With PBE0-D3(BJ)//ωB97X-D3(BJ), we obtain for the dissociative (e,2e) reaction of gas-phase CH₂SiH₃ leading to atomic H and rearranged SiH₃CH⁺ (parent molecule: silylmethyl radical) (remark: not checked against measurements) a thermochemical threshold Eth(0 K) of 11.01 eV.

With DD-r2SCAN, we obtain for interstitial H next to interstitial N in monoclinic HfO2 (P21/c) (net spin 0 μB at charge 0 and 1 μB at charge -1) (remark: a lower electronic state was found; one charge is never the lowest (negative U); the host also self-traps holes; such barriers missed their lab check, and real ones can be far lower) a hole capture barrier Eb (classical, CCD, initial charge state q = -1) of 0.35 eV.

Calculations on the reaction Al* + F* + Sn(acac)2(g) → Al(acac)* + SnF(acac)(g) at a top Al atom (originally bonded to 3 N and 3 F) on AlN(0001), with three F for every four top Al atoms (1.33 nm² slab cell) with r2SCAN+rVV10 (remark: not checked against measurements; the polar slab has an unscreened field) yield an energy of reaction for ligand uptake of -2.43 eV.

With r2SCAN+rVV10, we obtain for an O vacancy near the interface of amorphous HfO2 on monolayer MoS2 (1.1 Å into the amorphous HfO2 from interface 1, at a site bonded to 2 Hf, Fermi level at the VBM of monolayer MoS2, against O2 molecules) (remark: one site in one model; the defect moves or rebonds away from this site; not converged with the cell's size; not checked against measurements) an E_form(q = 0) of 5.41 eV.

Calculations on gaseous Te(SH)2 (name: bis(sulfanyl)tellurium) with ωB97M-V without VV10//ωB97X-D3(BJ) (remark: not checked against measurements) yield an isotropic static electronic polarizability of 12.8 Å3.

Calculations on (0001) cleavage through a layer of interstitial H in SiC (P6₃mc) (polytype 4H, H areal density 24.4 atoms/nm² (2 per primitive in-plane cell), uncharged cell, interlayer spacing 1.89 Å at the cut, Si and C terminations on opposite sides) with PBEsol on rescaled r2SCAN geometries (remark: not checked against measurements; may depend on the slab's thickness; the guests by themselves already part the crystal) yield a change in unrelaxed cleavage energy per H atom with respect to the pristine crystal of -2.00 eV.

Calculations on an interstitial P atom in cristobalite-like GeSe₂ (I4̄2d) with DFT-HSE06 (remark: a lower state may be missing; this method missed its lab check on levels) yield a luminescence band width at 300 K for capture of an electron by the defect with charge 0 of 0.45 eV.

With PBE0-D3(BJ)//ωB97X-D3(BJ), we obtain for gaseous PdH2 (name: palladium dihydride) (remark: not checked against measurements) a VDE of the anion of 2.65 eV.